formula, symmetry, case, functional, remark, result
isolated neutral Cl–Mo atom pair, -, "unrestricted formalism, lowest electronic state obtained", scalar-relativistic LDA, unlike r2SCAN's, 2M_S at R = 1.6 Å 3
"Si(111), with one H on each top Si atom, after adsorbing 5.2 H per nm²", -, 1.15 nm² cell, HSE06//r²SCAN+rVV10, "a rebuilt layer, which a real surface needn't reach; r2SCAN+rVV10 missed its lab check on level shifts", "valence band edge of the slab, referenced to the vacuum level -5.28 eV; CBM of the slab vs. vacuum -3.46 eV"
nickel disilicide, No. 225, "randomly distributed H interstitials, 2.9 defects per 100 lattice sites", DFT (PBEsol), -, d_min(H–H) 3.82 Å; d_min(H–Ni) 2.69 Å; d_min(H–Si) 2.12 Å; d_min(Ni–Ni) 3.73 Å; d_min(Ni–Si) 2.29 Å; d_min(Si–Si) 2.57 Å
W(110) with 3.5 F per nm² on its terrace, -, "etch step *WF + *F → WF2(g) (the W is an adatom, and takes F from the terrace), 1.13 nm² cell", rev-vdW-DF2//r²SCAN+rVV10, not checked against measurements; its electronic state is in doubt, energy of reaction with the products at infinite separation 6.07 eV; energy change on desorption of the gaseous product 6.28 eV; product desorption energy from the most stable adsorption geometry found 6.39 eV